crystal  symmetry  case  functional  κ<sub>ph</sub> [W/m·K]  lattice contribution to thermal conductivity in the isotopically pure limit [W/m·K]  lattice thermal conductivity at a crystallite size of 100 nm [W/m·K]  phonon thermal diffusivity D<sub>ph</sub> [mm²/s]  heat-capacity-weighted anharmonic phonon linewidth as a percentage of frequency
CaMg3(CO3)4  R32  at 600 K  r²SCAN  2.5  2.5  2.4  0.76  3.9